Calculated properties

Ca2Ga3Ge [No. 156] / DFT (r2SCAN) / total magnetic moment per atom 0.00 μB/atom
Cu3PS4 [No. 31] / DFT (r2SCAN) / total magnetic moment per atom 0.00 μB/atom